First-principles data

With DFT (LDA), we obtain for V<sub>O</sub><sup>0</sup> (site 3 of 4) in Mg2 O3 Zn1 (P2/m) (24 atoms per supercell, pure elements as reference) an E<sub>f</sub> of 6.29 eV. With DFT-PBE, we obtain for S<sub>Sn</sub><sup>0</sup> in kesterite-type Cu<sub>2</sub>ZnSnS<sub>4</sub> (32 atoms per supercell, pure elements as reference) (remark: doubtful: it includes the strain energy of another functional's geometry) an E<sub>f</sub> of 2.57 eV. Calculations on a neutral Ti vacancy in TiNbCN (P-1) (32-atom cell, from the pure elements) with PET-OMAD-S (machine-learned potential) yield an E<sub>f</sub> of 5.11 eV. With PW91, we obtain for Ir<sub>Si</sub><sup>0</sup> in Ir1 Si1 (P2<sub>1</sub>3) (32-atom supercell, Ir-rich conditions) (remark: doubtful: it includes the strain energy of another functional's geometry) an E<sub>f</sub> of 1.65 eV. Calculations on Vac<sub>N</sub><sup>0</sup> (next to 6 Mo) in Mo3 N4 V1 (P-3m1) (32 atoms per supercell, pure elements as reference) with DFT-PBEsol yield an E<sub>f</sub> of 1.83 eV. With PET-OMat-S (machine-learned potential), we obtain for a neutral As vacancy (next to 1 Al and 3 Ga) in GaAlAs2 (P3m1) (under +2.4% of biaxial strain in the (0001) plane, 32-atom cell, from the pure elements) an E<sub>f</sub> of 3.09 eV. With DFT-PBEsol, we obtain for V<sub>F</sub><sup>0</sup> (site 1 of 4) in Al1 F3 (Cmcm) (24-atom supercell, F-rich conditions) an E<sub>f</sub> of 6.77 eV. Calculations on Ru<sub>Si</sub><sup>0</sup> in FeSi-type RuSi (32-atom supercell, Si-rich conditions) with AM05 (remark: doubtful: it includes the strain energy of another functional's geometry) yield an E<sub>f</sub> of 4.58 eV.